Computed values

| formula | system | theory | remark | integrated absorption intensity A gained per cell, as for one IR line of equal height [km/mol] |
|---|---|---|---|---|
| α-cristobalite SiO2(101) with 4.9 single silanols per nm² | gain peak (mostly the O-H stretch of weakly hydrogen-bonded OH bonded to Si; the 2nd highest in wavenumber of 3 such) in the infrared difference spectrum (after less before, reacting groups only, field normal to the surface, 20 cm-1 line width) of the step O-MoOCl3* + H → O-MoOCl2* + HCl (earlier: MoOCl4 binds at O-H and loses Cl as HCl), 1.6 nm² cell | r²SCAN+rVV10 | not checked against measurements; the product may have lower forms | 7.3 |